| Crystal | Symmetry | System | Theory | Remark | Result |
|---|---|---|---|---|---|
| wurtzite AlN | P63mc | O on N's site next to Ti on Al's site, charge 0, spin 1, about Cs symmetry, nucleus: Ti with 3 N at 2.06 to 2.14 Å and 1 O at 2.16 Å, part of the defect and with the most spin | PBEsol on HSE06 geometries | transition-metal guests' couplings missed their lab check; much of the isotropic part may be the PAW potential's error; the orbital term is left out, and may be large | isotropic ⁴⁷Ti hyperfine coupling a 24.1 MHz |
| rutile titanium dioxide | - | substitutional Mg on the Ti site neighboring substitutional Al on the Ti site, charge 0, spin 1/2, about C1 symmetry, nucleus: Ti with 6 O at 1.80 to 2.11 Å, 3.93 Å from the atom with the most spin | DD-PBE0 on HSE06 geometries | a lower, rearranged state exists | isotropic ⁴⁷Ti hyperfine coupling a -0.97 MHz; axial ⁴⁷Ti hyperfine coupling b (A∥ = a + 2b) -0.31 MHz; net spin on the atom (in its Voronoi cell) 0.000 electrons |